We ran DFT-r2SCAN on a Zn atom (bonded to 3 O; 3.46 Å from the defect) at interstitial H (charge -1; as H on metal; nearest metals In at 1.7 Å, Zn at 3.0 Å, Ga at 3.2 Å, Zn at 3.4 Å and Zn at 3.5 Å) in amorphous InGaZnO4 (cooled at 270 K/ps) (remark: not checked against measurements; a learned potential made the glass; usually not the lowest form at this charge; without the cell's charged background, about 0.2 eV higher per unit of positive charge; with the core hole its sign may differ) and found that its initial-state Zn 1s binding energy relative to the average for zinc in the defect-free film is 0.64 eV and its initial-state Zn 1s core-level binding energy shift relative to the same atom in the defect-free structure is -0.17 eV.